DFT results

formula & symmetry & functional & K0 [GPa] \\
\hline
zirconium beryllium silicide (ZrBeSi) & P6_3/mmc & r²SCAN & 145 \\
strontium chromium titanium oxide (Sr3Cr2TiO9) & C2 & r²SCAN+U & 186 \\
intermetallic Sc3Cu2Zn & P4/mmm & r²SCAN & 91 \\
intermetallic ScAgBi2 & P4/nmm & r²SCAN+rVV10 & 69 \\
bismuth nickel telluride (BiNi2Te2) & P6_3/mmc & r²SCAN+rVV10 & 50 \\
intermetallic Sr2RhCu3Ga4 & P-4m2 & r²SCAN & 74 \\
Rh4Ge3P & Pm & r²SCAN & 180 \\
strontium cobalt niobium oxide (Sr3Co2NbO9) & C2 & r²SCAN+U & 141 \\
intermetallic Y2NiZn2 & C2/m & r²SCAN & 74 \\
erbium nickel arsenide (Er2Ni12As7) & P-6 & r²SCAN & 163 \\
indium zirconium nitride (InZr4N3) & P6_3/mmc & r²SCAN & 184 \\
NaCuZr2F11 & P-1 & r²SCAN & 39 \\
(NH4)2C8O4F4 & C2/m & r²SCAN+rVV10 & 32 \\
In3MoO7 & P21 & r²SCAN+U & 160 \\
barium iridium oxide (BaIr2O6) & P-31m & r²SCAN & 96 \\
intermetallic V2NiGa & Immm & r²SCAN & 153 \\